DFT results

DFT (LDA) predicts that a 2D form of ordered Sb2S0.5Se0.5Te2 (space group Cm, #8) (1 layer) (remark: doubtful) has an ionization energy of 5.17 eV.

r²SCAN+D4 predicts that a neutral Cl vacancy (site 1 of 2) in KCaCl3 (space group Cmcm) (30-atom cell, from the pure elements) has a defect formation energy of 5.06 eV.

PBEsol+DMFT gives LiFeSi2O6 pyroxene (space group C2/c, #15) (remark: not the ground state) a largest lasting moment of a d shell in the paramagnet of 4.728 μB and a largest instantaneous moment of a d shell of 4.753 μB.

DFT-r2SCAN gives NbCo2Pt (space group P4/mmm) a density of states within about 0.4 eV of the Fermi level of 0.458 states/eV per atom, a spin polarisation near the Fermi level of -16.77 % and a largest spin moment on one atom of 0.806 μB.

DFT-HSE06 predicts that the (0001) facet of Ni2Se3 (space group R-3c, #167) (7.8 Å film) (remark: doubtful: it includes the strain energy of another functional's geometry) has a surface energy of 0.10 J/m2.

r²SCAN+rVV10 predicts that the (001) surface of IrNi2 (space group I4/mmm) (20.6 Å film) has a work function of 4.91 eV.

r²SCAN+rVV10 predicts that a neutral Rh-on-Ge antisite in CaRh2GaGe (space group I4mm) (25-atom cell, from the pure elements) has a defect formation energy of 2.27 eV.

DFT-r2SCAN gives a neutral missing gallium atom (v_Ga) in a sheet of GaBNP (32-atom cell, from the pure elements) (remark: doubtful: it includes the strain energy of another functional's geometry) a defect formation energy of 5.55 eV.

DFT-HSE06 predicts that the (11-20) facet of ordered ZnS0.4Se0.2Te0.4 (space group R3m, #160) (6.0 Å film) has a surface energy of 0.28 J/m2.

r²SCAN+D3(BJ)-ATM predicts that the (001) facet of YGaF6 (space group Fm-3m, #225) (4.1 Å film) has an electron affinity of 3.35 eV.

MN15 predicts that chromium substituting for silicon (Cr_Si) in orthorhombic barium orthosilicate (1 in 4) has a computed widest gap near the Fermi level of 5.256 eV, a computed gap between filled and empty levels of 5.256 eV, a net spin moment of the cell of 2 μB and a largest spin moment on one atom of 1.898 μB.

MACE-MPA-0+D3(BJ) (machine-learned potential) gives Mn2CoAl (space group F-43m) an energy of formation of -0.27 eV/atom.

DFT-r2SCAN gives the (11-20) facet of ordered Rb0.5K2.5P (space group P3m1, #156) (8.5 Å film) a surface energy of 0.28 J/m2.

DFT-HSE06 gives germanium substituting for antimony (Ge_Sb) (5-fold site) in a sheet of InSb2S4F (1 in 8) a lattice constant a of 3.834 Å, a lattice constant b of 16.82 Å, a height between the outermost atoms of 4.845 Å, a mean distance from the doped site to its 5 nearest neighbours of 2.591 Å and a change in area per atom of 0.530 %.

HSEsol predicts that the (11-20) facet of CdS (cadmium sulfide) (space group R3m, #160) (4.1 Å film) has an electron affinity of 3.54 eV. When CdS (P63mc) is measured, the electron affinity is 4.5 eV.

DFT-r2SCAN gives the (100) facet of Ba2Sc2Sb2P (space group I4/mmm, #139) (9.8 Å film) a surface energy of 0.64 J/m2.

SevenNet-0 (machine-learned potential) predicts that gallium substituting for zinc (Ga_Zn) in Cu2ZnSiSSe3 (space group Cm, #8) (1 in 4) has a substitution energy of 0.41 eV.

DFT-r2SCAN gives neutral cobalt on the palladium site (Co_Pd) in Co3Pd (space group P4/mmm, #123) (32-atom cell) a mean outward shift of the defect site's first shell of neighbours of -0.044 Å and a largest shift of a host atom of 0.046 Å.

DFT (LDA) gives Na2H4NiSe2O10 (space group P-1) a largest spin moment on one atom of 1.575 μB.

DFT-HSE06 predicts that a neutral missing oxygen atom (v_O) in Y2Sc4Ge3O2 (space group I4/mmm, #139) (33-atom cell) has a density of states within about 0.4 eV of the Fermi level of 0.465 states/eV per atom.

PBEsol+DMFT gives the (100) facet of TiCo3 (space group I4/mmm, #139) (3.6 Å film) a largest lasting moment of a d shell in the paramagnet of 0.656 μB, a largest instantaneous moment of a d shell of 1.627 μB and a mass enhancement of the quasiparticles of 2.015.

vdW-DF-C09 predicts that TiMnFeCo (space group F-43m, #216) has a density of states within about 0.2 eV of the Fermi level of 0.724 states/eV per atom, a mean Fermi velocity of 1.668 10⁵ m/s, a spin polarisation near the Fermi level of 56.80 % and a largest spin moment on one atom of 2.522 μB.

HISS+SOC gives the (110) facet of SrPtO3 (space group Cmcm, #63) (6.1 Å film) an ionization energy of 6.04 eV.

DFT-r2SCAN gives La2Ga2Sn (space group P4/mbm, #127) a lattice constant a of 7.507 Å and a lattice constant c of 4.689 Å.

r²SCAN+rVV10 gives BeZnTe2 (space group P3m1, #156) a mean electron mass of 0.35 m_e.

DFT-r2SCAN predicts that the (0001) facet of TiCu3 (space group P6_3/mmc, #194) (8.3 Å film) has a mean distance to the nearest neighbour of 2.563 Å, a distance between the film's outermost nuclei of 6.231 Å and a shortest distance between two atoms of 2.556 Å.

DFT-PBEsol predicts that tetragonal Nb4N3 has a density of states within about 0.4 eV of the Fermi level of 0.401 states/eV per atom.

DFT (LDA) gives neutral hydrogen in an interstitial position (H_i) in SrRhF6 (space group R-3m, #166) (24-atom cell) a density of states within about 0.4 eV of the Fermi level of 0.639 states/eV per atom, a spin polarisation near the Fermi level of -29.55 %, a net spin moment of the cell of 1.788 μB and a largest spin moment on one atom of 0.557 μB.

rev-vdW-DF2 gives Li2TlAsS4 (space group I-42m, #121) (remark: doubtful: it includes the strain energy of another functional's geometry) an energy of formation of -0.73 eV/atom.

GW (G₀W₀@PBE) predicts that BeAs2 (space group C2/c, #15) has a computed widest gap near the Fermi level of 0.929 eV and a computed gap between filled and empty levels of 0.929 eV.

DFT-HSE06 predicts that the (100) surface of NaLiSeO4 (space group I-4) (10.5 Å film) has a computed band gap of 5.91 eV.

DFT-HSE06 gives Se substituting for Br (3-fold site) in KBr2Cl (space group Cm) (1 in 16) (remark: doubtful: it relaxed to a cell whose proportions differ from the given one's by over 8%) a computed widest gap near the Fermi level of 1.589 eV, a computed gap between filled and empty levels of 1.589 eV, a net spin moment of the cell of 1 μB and a largest spin moment on one atom of 0.460 μB.